Simulation summary

## Na9ZnFe10Se12S8 in I-4
r2SCAN+rVV10 results
volume per atom: 23.3 Å^3/atom